formula & case & method & result \\
\hline
tetragonal (P42/nmc) ZrO2 with Lu on 12.5% of the cation sites and Nb on 12.5% of the cation sites & stress-free, one quasi-random Zr24Lu4Nb4O64 cell & r2SCAN+rVV10 & mean Lu charge state from Bader partitioning, positive for electron loss 2.24 e; mean Zr charge state from Bader partitioning, positive for electron loss 2.70 e; mean Nb charge state from Bader partitioning, positive for electron loss 2.83 e; mean O charge state from Bader partitioning, positive for electron loss -1.33 e \\
polar orthorhombic (Pca21) HfO2 with Lu on 12.5% of the cation sites and Ta on 12.5% of the cation sites & stress-free, one quasi-random Hf24Lu4Ta4O64 cell & r2SCAN+rVV10 & mean Lu charge state from Bader partitioning, positive for electron loss 2.22 e; mean Hf charge state from Bader partitioning, positive for electron loss 2.73 e; mean Ta charge state from Bader partitioning, positive for electron loss 3.04 e; mean O charge state from Bader partitioning, positive for electron loss -1.35 e \\